{"compound": "PtSe2 on ZrS2 (antiparallel heterobilayer, AbC AcB → AbC BaC sliding)", "system": "sites lettered from the bottom, anions in capitals, strained to a common lattice", "method": "DFT (LDA)", "remark": "not checked against measurements; the LDA lacks long-range dispersion", "interlayer binding energy (in AbC AcB stacking) [meV/Å²]": 12.86}